Hg<sub>4</sub>Mg<sub>2</sub>SeTe<sub>5</sub> (space group #8) | DFT-PBEsol | shear modulus (Hill average): 13.16 GPa | Young's modulus (Hill average): 35.64 GPa | highest zone-centre vibration of the computed cell: 255.2 cm⁻¹ | Poisson's ratio (Hill average): 0.354 | longitudinal speed of sound in a polycrystal: 2.976 km/s | transverse speed of sound in a polycrystal: 1.414 km/s
LiO<sub>2</sub> (space group #14) | DFT-r2SCAN (remark: without LO-TO splitting) | top optical phonon: 1246 cm⁻¹